Calculations on a surface Zr atom (bonded to 6 O, and to O of the adsorbate; 1.0 Å below the adsorbate-free surface's top heavy atom; one of 2 alike) beside intact adsorbed hexafluoroacetylacetone (enol) on pristine monoclinic ZrO2(-111) (surface coverage 0.75 nm⁻²) with r²SCAN ΔSCF on r²SCAN+rVV10 geometries (remark: its lab check passed, but had no case like this; its calibration, in a metal, may not carry over; at best metastable, as a reacted form is lower; less sure for a transition metal in a compound) yield an E_B(Zr 3d5/2) (adsorbate-free surface E_vac = 0, calibrated to one experimental line) of 186.87 eV.